* low-density non-crystalline InGaZnO4 (mass density 5.53 g/cm³), In atom (bonded to 4 O; to 5 O without the defect; 2.30 Å from the defect) at an O vacancy holding one H (charge +1; as H on metal; the missing O was bonded to 1 In, 1 Ga and 1 Zn; nearest metals Ga at 1.7 Å, Zn at 2.0 Å, In at 2.3 Å, Ga at 2.8 Å and Ga at 3.3 Å): LAK on r2SCAN geometries (remark: such values missed their lab check, which had only other elements; a learned potential made the glass; includes a lasting rearrangement of the glass) quadrupole coupling constant C_Q of ¹¹⁵In 291 MHz